First-principles data

When a freestanding NW (wire axis ∥ [110], D = 1.27 nm) of tantalum carbide (TaC) [Fm-3m, No. 225] (36 atoms per unit cell, composition Ta18C18, competing magnetic state with local moments up to 0.14 μ_B summing to 0.21 μ_B) is calculated with RPBE on rescaled r2SCAN geometries (remark: functionals differ widely on its moments; its moments gain little, and may vanish with more k-points), the energy difference E − ENM per 36-atom cell is 0.002 eV.